First-principles data

GaCu₃Ni₃Ta [Pmmm, #47], under uniaxial strain of -1.6% in the [100] direction
functional: PBEsol
density of electronic states g(E) within roughly 0.2 eV on either side of the Fermi level: 1.019 states/eV per atom
E(ε) − E(0): 0.748 meV atom⁻¹

Ni₉Mo₂Ti [R3m, #160], under uniaxial strain of +1% in the [0001] direction
functional: PBE
density of electronic states g(E) within roughly 0.4 eV on either side of the Fermi level: 0.851 states/eV per atom

MoNiSr₂Se₆ [Fm-3m, #225]
functional: LDA
remark: doubtful: it includes the strain energy of another functional's geometry
formation energy per atom: -0.72 eV per atom

TiInAs₂ [P3m1, #156]
functional: HSE03
net spin moment: 0.25 μB per atom

tetragonal SnK₂Cl₆ [P4/mnc, #128]
functional: PBE
remark: doubtful: it includes the strain energy of another functional's geometry
formation energy per atom: -1.49 eV per atom
expt.: SnK2Cl6 (Fm-3m): formation enthalpy -1518 kJ/mol, or -1.748 eV/atom (single crystal, 298 K)

W₄Ge₃Si₅ [Cm, #8]
functional: PET-MAD-S 1.6 (machine-learned potential)
remark: without LO-TO splitting
highest phonon wavenumber at q = 0 (without LO–TO splitting): 412 cm-1

TiZrBa₂O₆ [P4/mmm, #123], under uniaxial strain of +3% in the [001] direction
functional: PBEsol
theoretical minimum direct band gap: 2.217 eV

CoFeLi₂O₄ [R-3m, #166]
functional: PBEsol
remark: doubtful: the cells may be in different spin or electronic states, so their differences needn't come from the stated change
formation energy per atom: -1.59 eV per atom

Ag₃PO₃ [R3c, #161]
functional: mBJ
remark: doubtful
reciprocal of the direction-averaged inverse hole effective mass: 0.962 m₀

SnSiO₄ [Cmmm, #65], applied [100]–[010] shear of +6.75%
functional: PBEsol
softest optical mode frequency at q = 0 (negative if unstable): 157.3 cm-1

ScInCs₂BrCl₅ [I4mm, #107]
functional: PBE
D_calc: 3.186 g cm⁻³
mean nearest-neighbour distance: 2.863 Å
lattice parameter a: 7.881 Å
c: 11.46 Å
average distance from the Sc site to its 6 nearest neighbors: 2.535 Å

Ti3Hf2Nb3Si8 [Pmm2]
functional: PET-OMat-S (machine-learned potential)
atomic volume: 16.1 A^3/atom